orthorhombic ordered Rb0.5K0.5O [Aem2], SL with (m, n) = (1, 1); rSCAN; median of the optical transition energies: 10.06 eV
monoclinic Cu1 Pd1 Te4 [P2/m]; TASK; DOS near EF (about ±0.4 eV): 0.475 states/eV per atom
rhombohedral ordered Cd0.5Hg0.5S [R3m]; r2SCAN; unit-cell parameter a: 4.184 Å; unit-cell edge length c: 20.43 Å; volumetric mass density: 6.066 g/cm³; avg. NN distance rNN: 2.555 Å; average distance from Hg to its 4 nearest neighbors: 2.568 Å
LaCoGa2Bi [P4/mmm]; PET-OMat-S (machine-learned potential); Voigt–Reuss–Hill shear modulus: 28.35 GPa; Hill-averaged Young's modulus: 73.89 GPa; elastic constant C11: 149.0 GPa; elastic constant C12: 39.24 GPa; elastic constant C13: 21.00 GPa; elastic constant C33: 112.2 GPa
trigonal Cu1 Mn1 Na1 Se2 [P3m1]; HSE06; E_form: -0.91 eV per atom
rhombohedral Cs1 Ho1 S2 [R-3m]; PBEsol (remark: not the ground state); total magnetic moment per atom: 1.00 Bohr magnetons per atom
monoclinic ordered Ba0.5Sr0.5CuGe2 [C2/m], SL with (m, n) = (2, 2); r2SCAN; V/N: 21.7 A^3/atom
trigonal Na1 S2 Sc1 [P3m1]; vdW-DF2; hole effective mass (harmonic mean over directions): 0.574 m₀; median of the optical transition energies: 4.668 eV
AgIn [Pnma]; HSE06; E_form: -0.04 eV per atom
Sn2Ge2SeSTe2 [Pm], 1 + 1 superlattice; PBEsol; E_form: -0.26 eV per atom
Rh2BiSbS2 [P21], 2 + 2 superlattice; HSE06; volumetric mass density: 8.883 g/cm³; avg. NN distance rNN: 2.467 Å; unit-cell parameter a: 6.077 Å; b-axis lattice constant: 6.076 Å; unit-cell edge length c: 6.082 Å; angle between the a and c axes of the conventional cell: 90.70 °
hexagonal As2 Ba1 Zr1 [P6_3/mmc]; r2SCAN; E_form: -1.34 eV per atom
hexagonal Pd2 Te1 [P6_3/mmc]; PET-MAD-S 1.6 (machine-learned potential); V/N: 19.7 A^3/atom
monoclinic Hf1 Mo1 O8 Ta2 [P2/m], SL with (m, n) = (1, 1); r2SCAN+D3(BJ); V/N: 12.7 A^3/atom
Cr3Si-type Ti3Pt; PBEsol; E_form: -0.66 eV per atom
LaCePt8 [P4/mmm], 1 + 1 superlattice; PBEsol; reflectivity at 589 nm: 59.88 %; imaginary refractive index (589 nm): 3.848; n(193 nm): 1.368; imaginary refractive index (193 nm): 2.057